{"compound": "cesium hexafluorosilicate", "space_group": "Fm3̄m", "system": "in the unit cell of Cs₂GeF₆", "method": "DFT (PBEsol)", "static relative permittivity": 6}